| Crystal | Symmetry | Case | Theory | Remark | Result | expt. |
|---|---|---|---|---|---|---|
| Cu2InAlS4 | I-4 | - | strained cells' stresses (r²SCAN) | - | longitudinal modulus, as AMSET was given it 122 GPa | - |
| Ni6Si2B | P-62m | - | DFT-PBEsol | - | net magnetic moment 0.0 μB/atom | - |
| ZrFe6Ge6 | P6/mmm | gap: HSE06 | r²SCAN, with independent particles | - | thickness for an optical density of 3 at 193 nm 43 nm; film's refractive index n at 193 nm 1.74; film's extinction coefficient k at 193 nm 2.49 | - |
| Y2Ge2O7 | P43212 | - | HSEsol | - | formation energy -2.8 eV/atom | - |
| double perovskite Sr2TmRuO6 | - | - | Meep, on r²SCAN with the gap of HSE06 | - | wire-grid extinction ratio at 365 nm 6.9 dB; wire-grid transmittance at 365 nm 79 % | - |
| MgCdS2 | P-4m2 | - | AMSET without the carriers' screening of phonons (r²SCAN's bands fitted to HSE06's, with spin-orbit coupling) | - | share of polar phonons in the pure crystal's scattering of electrons at 600 K 95 %; ratio of the best axis's peak power factor with electrons at 600 K by AMSET to the worst axis's at that doping 1.0; peak power factor with electrons at 600 K by AMSET along the best axis 3.0 μW/(cm K²); conductivity with 10¹⁹ electrons per cm³ at 600 K by AMSET 60 S/cm; mobility with 10¹⁹ electrons per cm³ at 600 K by AMSET 37 cm²/(V s) | - |
| lithium cuprate | Immm | - | DFT-r2SCAN | - | density 3.75 g/cm³; cohesive energy 4.10 eV/atom | density 3.68 g/cm³ (single crystal, X-ray diffraction) |
| RhSbS(210) surface | P213 | - | r²SCAN+rVV10 | - | surface energy 1.6 J/m2 | - |
| BaYCuS3 | Cmcm | - | DFT-HSE06 | - | calculated least direct gap 2.37 eV | - |
| zircon-type dysprosium arsenate | - | - | DFT-r2SCAN | - | bulk modulus 146 GPa | - |
| sulvanite-type Cu3VTe4 | P-43m | - | r²SCAN+rVV10 | - | lattice thermal conductivity in its best direction at 300 K by the Boltzmann equation in r2SCAN 6.78 W/(m K) | - |
| CdIn4P4Se | R3m | - | DFT-HSE06 | - | calculated least direct gap 1.20 eV; density 4.89 g/cm³; energy above competing phases 15 meV/atom | - |
| Cu2Al2TeS3 | C2 | - | Boltzmann equation in r²SCAN | - | share of the lattice thermal conductivity that is tunnelling between modes at 300 K by the Boltzmann equation in r2SCAN 2.06 %; ratio of the best direction's lattice thermal conductivity to the worst's at 300 K by the Boltzmann equation in r2SCAN 1.27; lattice thermal conductivity in its worst direction at 300 K by the Boltzmann equation in r2SCAN 4.99 W/(m K); mean width of the phonons, as a share of their frequency, at 300 K by the Boltzmann equation in r2SCAN 3.19 %; mean lattice thermal conductivity at 300 K by the Boltzmann equation in r2SCAN 5.75 W/(m K) | - |
| CaTl3 | Pm-3m | - | r²SCAN+rVV10 | - | formation energy -0.3 eV/atom | - |
| HfTiInN | P-3m1 | - | DFT-r2SCAN | - | bulk modulus 151 GPa | - |
| lead diselenide | P63mc | - | optB86b-vdW | - | volume 27 Å³/atom | - |
| Zr2TaC3 | I4/mmm | - | DFT-r2SCAN | - | phonon-limited resistivity at 300 K 19 μΩ cm | - |
| Mg2SnGeP4 | I-4 | - | evGW0 | - | calculated band gap 2.5 eV | - |
| pyrite-type magnesium peroxide | - | temperature: 300 | DFT-PBEsol | - | lattice thermal conductivity in its best direction at 300 K by the Boltzmann equation in PBEsol 35.27 W/(m K); mean lattice thermal conductivity with one isotope of each element at 300 K by the Boltzmann equation in PBEsol 37.23 W/(m K); share of the heat-carrying phonons' scattering that is by four-phonon collisions at 300 K by the Boltzmann equation in PBEsol 7.6 %; free path beyond which half of the heat is carried at 300 K by the Boltzmann equation in PBEsol 34.8 nm; lattice thermal conductivity along a at 300 K by the Boltzmann equation in PBEsol 35.27 W/(m K); lattice thermal conductivity along b at 300 K by the Boltzmann equation in PBEsol 35.27 W/(m K) | - |
| Hg2SnGeAs4 | I-4 | - | r²SCAN+rVV10 | - | width of the hyperbolic range of photon energy 0.00 eV; chroma C* 4; lightness L* 68; redness a* 4; yellowness b* -2; share of sunlight that a flat surface absorbs 57 % | - |
| orthorhombic Y2TiO5 | Pnma | - | DFT-HSE06 | without LO-TO splitting | highest zone-center phonon frequency 880 cm-1 | - |
| ZnAlAsSe | Pmn21 | bands: hse06, direction: fastest, kelvin: 300, field: 100, length: 50, height: 0.28 | ensemble Monte Carlo (on r²SCAN's valleys corrected by HSE06, with an input set by hand) | with an input chosen by hand | electron mobility along the field by Monte Carlo 1100 cm²/(V s) | - |
| CeMgAu | P-62m | - | DFT-r2SCAN | the magnetic order is undecided | largest atomic moment 1.07 μB; magnetisation 0.21 T; size of the spin polarisation at Fermi level 11 %; lead of parallel spins over the best other order 1 meV per magnetic atom | - |
| ScCrTeO6 | P-31c | - | DFT-r2SCAN | - | shear modulus 96 GPa; Young's modulus 245 GPa | - |
| ZrTi2N | P63/mmc | (0001) surface | DFT-r2SCAN | - | surface energy 1.9 J/m2 | - |
| Ge3As2P | C2/m | - | Boltzmann equation in r²SCAN+rVV10 | - | share of the lattice thermal conductivity that is tunnelling between modes at 300 K by the Boltzmann equation in r2SCAN 0.00 %; ratio of the best direction's lattice thermal conductivity to the worst's at 300 K by the Boltzmann equation in r2SCAN 14.00; lattice thermal conductivity in its worst direction at 300 K by the Boltzmann equation in r2SCAN 2.40 W/(m K); mean width of the phonons, as a share of their frequency, at 300 K by the Boltzmann equation in r2SCAN 0.40 %; mean lattice thermal conductivity in r2SCAN with dispersion forces at 300 K 16.73 W/(m K) | - |
| matlockite-type calcium fluorochloride | - | - | DFT-HSE06 | - | calculated least direct gap 7.29 eV | - |
| BaCa2(AsO4)2 | R-3m | - | DFT-HSE06 | - | electronic permittivity 3.15; lowest optical vibration at Γ -168 cm⁻¹; highest vibration at Γ, with the longitudinal shift 900 cm⁻¹ | - |
| ZnBe2S3 | Fdd2 | - | phonons at Γ and the response to a field (r²SCAN+rVV10) | - | static permittivity, as AMSET was given it 7.7; polar phonon's effective energy 58 meV | - |
| TeBrO3F5 | P21/c | - | DFT-HSE06 | - | calculated band gap 4.1 eV | - |
| Cd2GeS4 | I-42m | - | DFT-r2SCAN | - | formation energy -0.6 eV/atom | - |
| Mg3TeO6 | R-3 | - | HSE06 with independent particles, at long wavelengths | - | long-wave birefringence by independent particles on HSE06's bands 0.004; long-wave refractive index by independent particles on HSE06's bands 1.73 | - |